Computed values

RPBE gives Ru diffusion along the Σ5 (210)[001] symmetric tilt grain boundary in fcc Rh (remark: the same calculation in r2SCAN missed its lab check; not relaxed in its magnetic state) a Ru_Rh–V_Rh pair migration barrier along [001] of 1.21 eV.